| formula | symmetry | case | theory | remark | result |
|---|---|---|---|---|---|
| La2Al4Si4ON | P4/mmm, no. 123 | - | MS1 | doubtful: it includes the strain energy of another functional's geometry | formation energy -0.45 eV/atom |
| Pb2Mo2NO5 | P4/mmm, no. 123 | - | DFT (PBEsol) | - | formation energy -1.41 eV/atom |
| CuTi2Te4 | C2/m, no. 12 | - | PET-OMat-S (machine-learned potential) | - | shear modulus (Hill average) 23.47 GPa; Young's modulus (Hill average) 60.52 GPa; Poisson's ratio (Hill average) 0.289; longitudinal speed of sound in a polycrystal 3.470 km/s; transverse speed of sound in a polycrystal 1.889 km/s; elastic Debye temperature 217.0 K |
| WGe2 | I4/mmm | - | DFT (r2SCAN) | - | volume 15.1 Å³/atom |
| Na2AuBi | Cmcm | - | hybrid DFT (HSE06) | doubtful | computed smallest direct gap 0.743 eV |
| 3R-cuprous aluminate | - | under uniaxial strain of +2% in the [0001] direction, other dimensions fixed | rigid-ion Morse (force field) | - | energy relative to the unstrained cell 8.929 meV/atom; uniaxial stress, positive in tension 13.89 GPa |
| ordered Mg0.5Hg0.25Zn0.25S | Cm, no. 8 | under biaxial strain of -3% in the (010) plane | DD-RSH-CAM | - | computed smallest direct gap 3.071 eV; median energy of the optical transitions 8.082 eV |
| AuSnSb | P213 | +3% biaxial strain in the (001) plane | DFT (PBEsol) | - | density of states within about 0.4 eV of the Fermi level 0.431 states/eV per atom; energy relative to the unstrained cell 17.49 meV/atom; mean in-plane stress, positive in tension 2.998 GPa |